MACE-MPA-0+D3(BJ) (machine-learned potential) predicts that BaAl$_{2}$PbO$_{6}$ (barium aluminum lead oxide) (I$\bar{4}$2m) has a softest optical mode frequency at q = 0 (negative if unstable) of -111.6 cm^-1.
MACE-MPA-0 (machine-learned potential) predicts that SiCu$_{3}$ (Pm$\bar{3}$m) has a softest optical mode frequency at q = 0 (negative if unstable) of 131.1 cm^-1.
DFT-r2SCAN gives HfZrSi2O8 (C222) a softest optical mode frequency at q = 0 (negative if unstable) of 97.02 cm^-1.
MACE-MPA-0 (machine-learned potential) gives Pd$_{4}$HfSi (palladium hafnium silicide) (Pmmn) a softest optical mode frequency at q = 0 (negative if unstable) of -111.3 cm^-1.
DFT (LDA) predicts that SrCd$_{2}$As$_{2}$ (strontium cadmium arsenide) (P$\bar{3}$m1) has a softest optical mode frequency at q = 0 (negative if unstable) of 65.34 cm^-1.
PET-OMAD-S (machine-learned potential) gives GeSc$_{2}$SeTe$_{3}$ (Imm2) a softest optical mode frequency at q = 0 (negative if unstable) of -90.85 cm^-1.
DFT-PBEsol predicts that ScCu$_{2}$InO$_{4}$ (scandium copper indium oxide) (C2/m) (+3% [001] uniaxial strain, lateral dimensions fixed) has a softest optical mode frequency at q = 0 (negative if unstable) of 68.13 cm^-1.
DFT-PBEsol predicts that NaLiAl$_{2}$O$_{4}$ (sodium lithium aluminum oxide) (C2/m) (shear strain of +3.6% between the [001] and [010] directions) has a softest optical mode frequency at q = 0 (negative if unstable) of 172.5 cm^-1.